Simulation summary

Formula; Case; Functional; Remark; Isotropic ¹³C hyperfine coupling constant [MHz]; Dipolar part of the ¹³C hyperfine interaction, (A∥ − A_iso)/2 [MHz]
3C-silicon carbide; O-on-C substitution (O_C), 3C polytype, charge +1, spin 1/2, about Td symmetry, nucleus: C with 4 Si at 1.88 to 1.89 Å, 3.59 Å from the atom with the most spin, mean of 6 alike; r²SCAN on HSE06 geometries; "the cell is far too small for this state; in a test radical the isotropic part was over 25% off the all-electron value"; 16.9; -0.03